NaLuPo2 (space group R-3m), +2.4% [11-20] uniaxial strain
functional: DD-PBE0
theoretical band gap: 1.7 eV

Mg4ZnS3Se2 (space group R3m), -1% biaxial strain parallel to (0001)
functional: PBEsol
theoretical band gap: 2.1 eV

YHf2TaO8 (space group I-4m2)
functional: DD-RSH-CAM
theoretical band gap: 5.9 eV

K2MgGeSe4 (space group I-42m), +2.4% biaxial strain parallel to (110)
functional: HSE06
theoretical band gap: 2.9 eV